First-principles data

crystal	case	theory	remark	E_bind (B_Si^{0} + Si_N^{2+} -> (B_Si–Si_N)^{2+}, energy cost of separating the pair) [eV]	E_bind (B_Si^{0} + Si_N^{+} -> (B_Si–Si_N)^{+}, energy cost of separating the pair) [eV]
β-silicon nitride	B_Si–Si_N	PBE0	B_Si–Si_N can rearrange into a lower defect	3.91	2.61